{"compound": "(110) Si surface", "system": "3.9 Å film, hydrogen-capped", "method": "GGA-PBE", "CBM depth below vacuum [eV]": 3.00}
{"compound": "(11-20) Sn₂Pd₂TaSc surface", "space_group": "R3m", "system": "6.7 Å film", "method": "GGA-PBE", "surface energy [J m-2]": 1.60}
{"compound": "ordered Sn₀.₅Si₀.₅O₂", "space_group": "Cmmm", "method": "HSE06@PBE", "computed band gap [eV]": 4.03}
{"compound": "ScIn2N3", "space_group": "Cc", "method": "MACE-MPA-0 (machine-learned potential)", "atomic volume [Å^3/atom]": 15.6}